Calculated properties

K2Y2HfTe6 (C2/m, no. 12) by r2SCAN+rVV10 => potassium 3p occupation number per atom 6.0, occupied K 3p band center relative to the valence band maximum -14.12 eV, yttrium 4d occupation number per atom 1.8, hafnium 5d occupation number per atom 2.6, tellurium 5s occupation number per atom 1.7, occupied Te 5s band center relative to the valence band maximum -10.48 eV
Y4CuAg2Zn (R-3m, no. 166) by r2SCAN => yttrium 4d occupation number per atom 2.3, barycentre of the filled part of the Y 4d band referenced to the Fermi energy -1.88 eV, copper 3d occupation number per atom 9.7, barycentre of the filled part of the Cu 3d band referenced to the Fermi energy -3.08 eV, silver 4d occupation number per atom 9.7, barycentre of the filled part of the Ag 4d band referenced to the Fermi energy -5.36 eV
CoNi2Zn (Pmmm, no. 47) by r2SCAN => cobalt 3d occupation number per atom 7.7, barycentre of the filled part of the Co 3d band referenced to the Fermi energy -2.97 eV, nickel 3d occupation number per atom 8.9, barycentre of the filled part of the Ni 3d band referenced to the Fermi energy -2.10 eV, zinc 3d occupation number per atom 10, barycentre of the filled part of the Zn 3d band referenced to the Fermi energy -7.56 eV
Y2Au3Ga (Pmm2, no. 25) by r2SCAN => yttrium 4d occupation number per atom 2.1, barycentre of the filled part of the Y 4d band referenced to the Fermi energy -2.75 eV, gold 5d occupation number per atom 9.6, barycentre of the filled part of the Au 5d band referenced to the Fermi energy -4.94 eV, gallium 4s occupation number per atom 1.3, barycentre of the filled part of the Ga 4s band referenced to the Fermi energy -6.69 eV
Ba3B10O17Br2 (C2/c, no. 15) by r2SCAN => bromine 4p occupation number per atom 5.7, occupied Br 4p band center relative to the valence band maximum -0.55 eV
Y2IrCu (P4/mmm, no. 123) by r2SCAN => yttrium 4d occupation number per atom 2.2, barycentre of the filled part of the Y 4d band referenced to the Fermi energy -2.49 eV, iridium 5d occupation number per atom 8.1, barycentre of the filled part of the Ir 5d band referenced to the Fermi energy -2.54 eV, copper 3d occupation number per atom 9.7, barycentre of the filled part of the Cu 3d band referenced to the Fermi energy -3.26 eV
Rh3Bi12Cl2 (Fddd, no. 70) by r2SCAN+rVV10 => chlorine 3p occupation number per atom 5.6, barycentre of the filled part of the Cl 3p band referenced to the Fermi energy -3.18 eV
C7H6Cl2N2S (P-1) by r2SCAN+rVV10 => sulfur 3p occupation number per atom 4.5, occupied S 3p band center relative to the valence band maximum -1.14 eV, chlorine 3p occupation number per atom 5.0, occupied Cl 3p band center relative to the valence band maximum -3.61 eV